{"compound": "clean (010) face of orthorhombic NiSi (Pnma, shortest axis b)", "system": "N atom (bonded to 3 C, and to Si of the surface) of intact adsorbed NMe3, coverage 0.89 per nm²", "method": "r2SCAN on r2SCAN+rVV10 geometries", "remark": "the thin slab distorts; the surface is metastable, as it has a lower form", "Bader charge of N (ground state) [e]": -1.30, "Bader charge of N (with the core hole, counting its charge) [e]": -1.21, "adsorbate's gain of Bader electrons with the core hole (which overstates the charge transfer)": 0.31}
{"compound": "a single Ni adatom on Nb(110)", "method": "r2SCAN+rVV10", "distance to the nearest Nb atom (at the easiest hop's saddle) [Å]": 2.37, "height above the clean surface's outermost atom (at the easiest hop's saddle) [Å]": 1.78, "Bader charge (at the easiest hop's saddle) [e]": -0.63, "magnitude of its Hirshfeld spin moment (at the easiest hop's saddle) [μB]": 0.00}
{"compound": "diamond cubic Si", "space_group": "Fd-3m", "system": "B on Si's site next to interstitial Mn, charge 0, Cs but nearly C3v symmetry, atom: the defect's B, with 4 Si and 1 Mn as neighbours", "method": "DFT (r2SCAN)", "single-atom (Einstein) wavenumber (stiffest axis, with all other atoms held) [cm-1]": 619, "single-atom (Einstein) wavenumber (middle axis, with all other atoms held) [cm-1]": 478, "single-atom (Einstein) wavenumber (softest axis, with all other atoms held) [cm-1]": 472}
{"compound": "adsorbed 1,3-cyclohexadiene on Mo(110) at a (CH3)3CN precoverage of 2.9 nm⁻²", "system": "1.75 nm² cell, chd: 1,3-cyclohexadiene", "method": "r2SCAN+rVV10//rev-vdW-DF2", "remark": "the same calculation in rev-vdW-DF2 missed its lab check on clean surfaces; the clean surface's cell may differ in width", "change in adsorption energy from the clean surface (positive if weaker) [eV]": 1.25}
{"compound": "abstraction reaction SiCl(CH3)3 + OH → SiCl(CH2)(CH3)2 + H2O in the gas phase", "method": "CCSD(T)//ωB97X-D3(BJ)", "remark": "the same calculation in ωB97M-V missed its lab check on activation energies", "activation enthalpy at 298 K (from separated reactants, doublet path) [kJ/mol]": 4.6}
{"compound": "beta-Si3N4", "system": "rhodium at an interstitial site (Rh_{i}), charge 0, spin 1/2, about C1 symmetry, nucleus: N with 3 Si at 1.75 Å, 2.58 Å from the atom with the most spin", "method": "DD-PBE0 on HSE06 geometries", "isotropic ¹⁴N hyperfine coupling a [MHz]": 7.31, "axial ¹⁴N hyperfine coupling b (A∥ = a + 2b) [MHz]": 1.51, "quadrupole coupling eQVzz/h of ¹⁴N [MHz]": -1.63, "net spin on the atom (in its Voronoi cell) [electrons]": 0.029}
{"compound": "HfSiO4", "space_group": "I41/amd", "system": "P on Si's site next to a vacancy of O, charge -3, C1 symmetry, local vibrational mode: the only one, mainly a stretch of O-P, in a phonon gap", "method": "RPBE at r2SCAN's lattice", "remark": "its lab check passed, but had no case like this; may lie within the host's longitudinal optical band", "harmonic wavenumber [cm-1]": 695}
{"compound": "Ti5Si3", "space_group": "P6_3/mcm", "system": "nitrogen at an interstitial site (N_{i}), most stable site, N next to 6 Ti", "method": "DFT (r2SCAN)", "Bader charge of N [e]": -1.78, "Bader volume of N [Å³]": 11.8}
{"compound": "fluorinated α-Al2O3(0001), θ(F) = 10.2 nm⁻²", "system": "ligand transfer F* + Al(CH3)3 → CH3* + AlF(CH3)2, which hands CH3 to a top Al atom (originally bonded to 2 O and 2 F), 1.37 nm² cell", "method": "rev-vdW-DF2//r2SCAN+rVV10", "remark": "r2SCAN+rVV10 missed its lab check on barriers; a higher saddle may lie on the way; a more strongly bound state lies off this path; the saddle may be that of another motion; the starting site has a lower form", "overall barrier (largest rise from any state to a later one, desorption included) [eV]": 0.92}
{"compound": "SiH3(NMe2) adsorbed on bare WC(0001), ending in W", "system": "coverage 1.14 per nm², intact", "method": "r2SCAN+rVV10", "net Bader charge on the adsorbate [e]": -0.68, "work function change on adsorption [eV]": -0.97}
{"compound": "amorphous Ga-Zn mixed oxide with a molar Ga-to-Zn ratio of 1:5", "system": "Zn atom (neighbours O at 1.97 and 2.02 Å; H at 1.67 Å; nearest metal Ga at 2.70 Å; 1.67 Å from the defect) at an O vacancy with one H 2.5 Å away (charge -1; as H on metal; the missing O was bonded to 1 Ga and 3 Zn; the metals nearest to the vacant site are Ga at 1.6 Å, Zn at 1.6 Å, Zn at 1.7 Å, Zn at 2.5 Å and Ga at 3.2 Å)", "method": "DFT (r2SCAN)", "remark": "such values missed their lab check; a learned potential made the glass; metals trap two of the electrons, and in HSE06 such forms are almost never as stable as charge +1", "quadrupole coupling C_Q of ⁶⁷Zn [MHz]": 13.2, "field-gradient asymmetry η": 0.68}
{"compound": "(-111)-oriented monoclinic ZrO2 after surface hydroxylation (4.5 × 10¹⁴ OH/cm² in bridging sites)", "system": "surface O atom (bonded to 3 Zr, and to Al of the adsorbate; 0.9 Å below the adsorbate-free surface's top heavy atom) beside the adsorbed product of the step O-H* + AlMe2Cl → O-AlMeCl* + CH4, coverage 0.75 per nm²", "method": "HSE06 ΔSCF on r2SCAN+rVV10 geometries", "remark": "its lab check passed, but had no case like this; the product may have lower forms", "core-level O 1s binding energy (from the vacuum level of the adsorbate-free surface, calibrated to one measured line) [eV]": 534.94, "core-level O 1s binding-energy shift (relative to the substrate's own line) [eV]": 0.30}
{"compound": "the aqueous cleavage of the Si-C bond of SiF3-CH=CH2 (a cluster model of a low-k film, as made or after a plasma) by HF2⁻", "system": "3 further explicit waters, etchant at 1 mol/L, associative path", "method": "r2SCAN-D4/SMD//B3LYP-D4", "remark": "this method missed its lab check", "Gibbs energy of the reactant complex relative to the separated reactants (25 °C) [kJ/mol]": 22.0, "Gibbs energy of the first intermediate relative to the separated reactants (adduct, 25 °C) [kJ/mol]": -11.6, "Gibbs energy of the second transition state relative to the separated reactants (Si-F forms and H transfer, 25 °C) [kJ/mol]": 14.5, "Gibbs energy of the second intermediate relative to the separated reactants (adduct, 25 °C) [kJ/mol]": 4.5, "Gibbs energy of the third transition state relative to the separated reactants (Si-C breaks and H transfer, 25 °C) [kJ/mol]": 54.2, "Gibbs energy of the product complex relative to the separated reactants (25 °C) [kJ/mol]": -135.0}
{"compound": "β-Ga2O3", "space_group": "C2/m", "system": "nitrogen-lithium pair (NO–LiGa), charge +1, spin 1, on the Ga site with 4 O at a mean 1.84 Å and the O site with 3 Ga at a mean 1.91 Å, about C1 symmetry, nucleus: O with 3 Ga at 1.80 to 1.95 Å, 2.67 Å from the atom with the most spin", "method": "DD-PBE0 on HSE06 geometries", "isotropic ¹⁷O hyperfine coupling a [MHz]": -1.13, "axial ¹⁷O hyperfine coupling b (A∥ = a + 2b) [MHz]": -2.54, "quadrupole coupling eQVzz/h of ¹⁷O [MHz]": 5.22, "net spin on the atom (in its Voronoi cell) [electrons]": 0.026}
{"compound": "Si-O scission by OH⁻(aq) in SiF3-OHf(OH)3 (Hf silicate cluster)", "system": "3 further explicit waters, etchant at 1 mol/L, associative path", "method": "r2SCAN-D4/SMD//B3LYP-D4", "remark": "this method missed its lab check; includes the metal's uptake of water; the metal may hold too few waters; forms with a further bridge, which can be much lower, were left out", "Gibbs energy of the third intermediate relative to the separated reactants (adduct, 25 °C) [kJ/mol]": -89.5, "Gibbs energy of the fourth transition state relative to the separated reactants (Si-O breaks, 25 °C) [kJ/mol]": -56.7, "Gibbs energy of the product complex relative to the separated reactants (25 °C) [kJ/mol]": -85.5}
{"compound": "zinc-blende CdTe", "space_group": "F-43m", "system": "Pb on Cd's site, net spin 0 μB at charge +2 and 1 μB at charge +1", "method": "HISS", "remark": "such values missed their lab check", "vertical emission energy if radiative (electron capture at charge +2) [eV]": 1.31, "vertical photoionization energy (hole release from charge +2) [eV]": 0.54}